DFT results

When the silylation channel of the gas-phase SiHCl3 + Si2Cl6 reaction leading to SiHCl2SiCl3 + SiCl4 is calculated with ωB97M-V//ωB97X-D3(BJ) (remark: not checked against measurements), the ΔHr(T = 298 K) is 7.8 kJ/mol, the ΔG_rxn (100 °C, 1 bar) is 5.9 kJ/mol, the ΔG_rxn (200 °C, 1 bar) is 5.3 kJ/mol, the ΔG_rxn (300 °C, 1 bar) is 4.7 kJ/mol and the ΔG_rxn (400 °C, 1 bar) is 4.0 kJ/mol.
When a Ga atom (bonded to 6 O; 3.82 Å from the defect) at an O vacancy holding one H (charge +1; as H on metal; the missing O was bonded to 2 In and 1 Ga; nearest metals Ga at 1.9 Å, In at 2.2 Å, In at 2.4 Å, Ga at 3.0 Å and Ga at 3.4 Å) in In-Ga-O in the amorphous phase (In:Ga at. ratio 1:2) is calculated with HSE06 on r2SCAN geometries (remark: such values missed their lab check; a learned potential made the glass), the ⁷¹Ga C_Q is -22.3 MHz.
We ran PBE0-D3(BJ)/SMD//B3LYP-D4 on the aqueous cleavage of the Si-O bond of Si(CH3)3-OSi(OH)3 (a cluster model of a silylated oxide or low-k film) by HF with HCl (3 further explicit waters, etchant at 1 mol/L, its parts already together, direct path with no adduct) (remark: this method missed its lab check) and found that its Gibbs free energy barrier at 25 °C (largest rise from the reactants or any preceding minimum) is 98.1 kJ/mol and its log10 k (Eyring, per bond, k in s⁻¹, 25 °C, 1 M preassociated etchant) is -4.4.
We ran r2SCAN+rVV10 on a Ru atom occupying a Zn lattice site in zinc telluride (ZnTe) [F-43m] (remark: the spin is unsure) and found that its local magnetic moment on the Ru atom in charge state -1, within its PAW sphere is 2.09 μB.